Calculated properties

Ga$_{4}$AlBN$_{4}$BiSb (Cm, no. 8) / vdW-DF3-opt2 (remark: doubtful: it includes the strain energy of another functional's geometry) / mixing energy relative to Ga$_{4}$AlBN$_{4}$Sb$_{2}$ and Ga$_{4}$AlBN$_{4}$Bi$_{2}$ in the Cm structure 19.46 meV per atom